HgPbBaO₂Br₂ (space group Cm), (0 1 0) surface plane, 8.2 Å thin film
functional: r²SCAN+rVV10
ionisation energy: 5.4 eV